[PBE] B2 ZnMn in Pm-3m: near-Fermi-level density of states (DOS, window half-width ≈ 0.4 eV) = 0.606 states/eV per atom, maximum site-projected spin moment = 3.259 μB [lab value: Mn0.50Zn0.50 (alloy, β1, CsCl type, Pm-3m): ordered moment = 3.4 μB (for Mn, canted, total Mn moment, neutron diffraction)]
[vdW-DF-C09] 4H-silicon carbide, nitrogen dopant on a carbon site (N_C) (site 2 of 2), sublattice concentration 1/16 (remark: doubtful): total spin moment per cell = 0.180 μB, maximum site-projected spin moment = 0.024 μB
[r2SCAN+D3(BJ)] In6Te7Se in C2/m, close pair: near-Fermi-level density of states (DOS, window half-width ≈ 0.4 eV) = 0.219 states/eV per atom, E_int of the pair (< 0 for attraction) = -0.015 eV
[PBEsol] silver tantalate (AgTaO3) in R-3c, (11-20)-oriented surface, d_slab = 8.2 Å: average nearest-neighbor distance ⟨d_NN⟩ = 2.001 angstrom, height difference between the highest and lowest nuclei in the film = 7.501 angstrom, minimum nearest-neighbour distance = 1.855 angstrom